First-principles data

Calculations on SiH2 adsorbed on Si0.5Ge0.5(100)-(2×1), with one H on each dimer atom (coverage 0.82 per nm², reacted: its Si on 1 Ge and 1 Si, inserted into a surface bond, and in the surface 1 Ge-Si bond opened) with r²SCAN+rVV10 (remark: one random arrangement of the alloy) yield a net Bader charge on the adsorbate's original atoms of 0.14 e and a vacuum-level change caused by the adsorbate of -0.01 eV.
With r²SCAN+rVV10, we obtain for GeH4 adsorbed on the bare (111) facet of Ir (coverage 0.98 per nm², reacted: split into GeH (on Ir) and 3 × H (on Ir), 3 Ge-H bonds opened) a net Bader charge on the adsorbate's original atoms of 0.29 e and an adsorbate-induced work function change of -0.67 eV.
With r²SCAN+rVV10, we obtain for F2 adsorbed on bare α-Al2O3(0001) (coverage 0.73 per nm², reacted: split into 2 × F (on Al), 1 F-F bond opened) (remark: the gap nearly closes, so it's sensitive to the cell and method) a net Bader charge on the adsorbate's original atoms of -1.75 e, a vacuum-level change caused by the adsorbate of 1.17 eV and an absolute net spin population of the adsorbate from Hirshfeld analysis of 0.02 Bohr magnetons.
With r²SCAN+rVV10, we obtain for SiH2Cl2 adsorbed on the bare (111) facet of Ni (coverage 1.20 per nm², reacted: split into SiHCl (on Ni), H (on Ni) and Cl (on Ni), 1 Si-H and 1 Si-Cl bonds opened) a net Bader charge on the adsorbate's original atoms of -0.33 e, an adsorbate-induced work function change of -0.03 eV and an absolute net spin population of the adsorbate from Hirshfeld analysis of 0.03 Bohr magnetons.
Calculations on XeF2 adsorbate on a bare germanium (100) substrate, p(2×2) buckled-dimer surface (coverage 0.78 per nm², reacted: split into Xe (unbound) and 2 × F (on Ge), 2 Xe-F bonds opened) with r²SCAN+rVV10 yield a net Bader charge on the adsorbate's original atoms of -1.39 e and a vacuum-level change caused by the adsorbate of 0.27 eV.
Calculations on Cl2 adsorbed on bare Ru(0001) (coverage 0.99 per nm², reacted: split into 2 × Cl (on Ru), 1 Cl-Cl bond opened) with r²SCAN+rVV10 yield a net Bader charge on the adsorbate's original atoms of -0.96 e and an adsorbate-induced work function change of -0.11 eV.
With r²SCAN+rVV10, we obtain for HCl adsorbed on bare RuO2(110) (coverage 0.85 per nm², reacted: split into Cl (on Ru) and H (on O), 1 Cl-H bond opened) (remark: the slab's magnetism is unchecked; the slab's magnetism is probably much exaggerated) a net Bader charge on the adsorbate's original atoms of 0.10 e, an adsorbate-induced work function change of 0.32 eV and an absolute net spin population of the adsorbate from Hirshfeld analysis of 0.08 Bohr magnetons.
With r²SCAN+rVV10, we obtain for XeF2 adsorbed on the bare (110) facet of W (coverage 0.88 per nm², reacted: split into Xe (on W) and 2 × F (on W), 2 Xe-F bonds opened) a net Bader charge on the adsorbate's original atoms of -1.43 e and an adsorbate-induced work function change of -0.29 eV.
Calculations on adsorbed HF on clean TiN(100) (coverage 0.86 per nm², reacted: split into F (on Ti) and H (on Ti), 1 F-H bond opened) with r²SCAN+rVV10 yield a net Bader charge on the adsorbate's original atoms of -1.20 e and an adsorbate-induced work function change of 1.03 eV.
With r²SCAN+rVV10, we obtain for adsorbed HF on clean MgO(100) (coverage 0.71 per nm², reacted: split into F (on Mg) and H (on O), 1 F-H bond opened) a net Bader charge on the adsorbate's original atoms of -0.22 e and a vacuum-level change caused by the adsorbate of 0.53 eV.
With r²SCAN+rVV10, we obtain for HF on θ-TaN(0001), clean Ta-terminated slab (coverage 1.12 per nm², reacted: split into F (on Ta) and H (on Ta), 1 F-H bond opened) (remark: the surface is metastable, as it has a lower form) a net Bader charge on the adsorbate's original atoms of -1.43 e and an adsorbate-induced work function change of -0.17 eV.
Calculations on F2 adsorbed on bare InP(110) (coverage 0.68 per nm², reacted: split into F (on P) and F (on In), 1 F-F bond opened) with r²SCAN+rVV10 yield a net Bader charge on the adsorbate's original atoms of -1.57 e and a vacuum-level change caused by the adsorbate of 0.39 eV.
With r²SCAN+rVV10, we obtain for SiH2Cl2 adsorbed on bare Pd(111) (coverage 0.95 per nm², reacted: split into SiCl2 (on Pd) and 2 × H (on Pd), 2 Si-H bonds opened) a net Bader charge on the adsorbate's original atoms of 0.53 e and an adsorbate-induced work function change of 0.11 eV.
With r²SCAN+rVV10, we obtain for F2/hydroxylated m-ZrO2(-111), bridging OH density 4.5 nm⁻² (coverage 0.75 per nm², reacted: split into 2 × F (on Zr), 1 F-F bond opened) a net Bader charge on the adsorbate's original atoms of -1.51 e and a vacuum-level change caused by the adsorbate of 0.37 eV.
Calculations on HCl adsorbed on bare GaN(10-10) (coverage 1.01 per nm², reacted: split into Cl (on Ga) and H (on N), 1 Cl-H bond opened) with r²SCAN+rVV10 yield a net Bader charge on the adsorbate's original atoms of -0.26 e and a vacuum-level change caused by the adsorbate of 0.46 eV.
Calculations on SiH4 adsorbed on the bare (110) facet of Ta (coverage 0.81 per nm², reacted: split into SiH (on Ta) and 3 × H (on Ta), 3 Si-H bonds opened) with r²SCAN+rVV10 yield a net Bader charge on the adsorbate's original atoms of -2.42 e and an adsorbate-induced work function change of -0.09 eV.
With r²SCAN+rVV10, we obtain for ClF3 adsorbed on Mo(110), with half a layer of O in threefold hollows (2×1) (coverage 0.89 per nm², reacted: split into Cl (on Mo) and 3 × F (on Mo), 3 Cl-F bonds opened) a net Bader charge on the adsorbate's original atoms of -2.59 e and an adsorbate-induced work function change of 0.39 eV.
With r²SCAN+rVV10, we obtain for adsorbed XeF2 on clean AlN(10-10) (coverage 1.08 per nm², reacted: split into Xe (on Al) and 2 × F (on Al), 2 Xe-F bonds opened) a net Bader charge on the adsorbate's original atoms of -1.77 e, a vacuum-level change caused by the adsorbate of 0.51 eV and an absolute net spin population of the adsorbate from Hirshfeld analysis of 0.00 Bohr magnetons.
Calculations on SiH4 adsorbed on the bare (0001) facet of Ti (coverage 0.84 per nm², reacted: split into SiH (on Ti) and 3 × H (on Ti), 3 Si-H bonds opened) with r²SCAN+rVV10 (remark: the slab's magnetism is unchecked; the slab's magnetism is probably much exaggerated; some Bader basins are ill defined) yield a net Bader charge on the adsorbate's original atoms of -3.19 e.
Calculations on H2Se adsorbate on a bare silicon (100) substrate, p(2×2) buckled-dimer surface (coverage 0.85 per nm², reacted: split into SeH (on Si) and H (on Si), 1 Se-H bond opened) with r²SCAN+rVV10 yield a net Bader charge on the adsorbate's original atoms of -1.24 e and a vacuum-level change caused by the adsorbate of 0.04 eV.
Calculations on GaMe3-adsorbed clean Pt(111) slab (coverage 0.94 per nm², reacted: split into GaCH3 (on Pt) and 2 × CH3 (on Pt), 2 Ga-C bonds opened) with r²SCAN+rVV10 yield a net Bader charge on the adsorbate's original atoms of 0.68 e and an adsorbate-induced work function change of -0.99 eV.
With r²SCAN+rVV10, we obtain for B2H6 adsorbed on bare Co(0001) (coverage 1.19 per nm², reacted: split into B2H5 (on Co) and H (on Co), 2 B-H bonds opened) a net Bader charge on the adsorbate's original atoms of -0.93 e, an adsorbate-induced work function change of -0.32 eV and an absolute net spin population of the adsorbate from Hirshfeld analysis of 0.05 Bohr magnetons.
Calculations on SnI4 adsorbed on bare Cu(111) (coverage 1.14 per nm², reacted: split into SnI2 (on Cu) and 2 × I (on Cu), 2 I-Sn bonds opened) with r²SCAN+rVV10 yield a net Bader charge on the adsorbate's original atoms of -0.74 e and an adsorbate-induced work function change of -0.45 eV.
Calculations on adsorbed SF4 on the clean (001) surface of C54-TiSi2 (coverage 0.64 per nm², reacted: split into S (on Si and Ti), 3 × F (on Ti) and F (on Si and Ti), 4 S-F bonds opened) with r²SCAN+rVV10 (remark: the thin slab distorts; the surface is metastable, as it has a lower form) yield a net Bader charge on the adsorbate's original atoms of -4.21 e and an adsorbate-induced work function change of 0.95 eV.